1. hexagonal ferrous telluride, (11-20) slab, 6.0 Å film: PBEsol average DOS within approximately ±0.4 eV of the Fermi level 1.127 states/eV per atom, near-E_F spin polarization -42.69 %, maximum spin magnetic moment on a single atom 1.878 Bohr magnetons